Calculated properties

| Compound | Space group | Case | Functional | Remark | C$_{Q}$(⁹¹Zr) [MHz] | ∫(ρ↑ − ρ↓) dV over the atom's Voronoi cell [electrons] |
|---|---|---|---|---|---|---|
| monoclinic ZrO$_{2}$ | P2$_{1}$/c, #14 | Al$_{Zr}$–Al$_{Zr}$ pair, charge -1, spin 1/2, about C1 symmetry, nucleus: Zr with 7 O at 2.03 to 2.33 Å, 2.22 Å from the atom with the most spin | PBEsol on HSE06 geometries | this charge is never the stable one | 33.2 | -0.005 |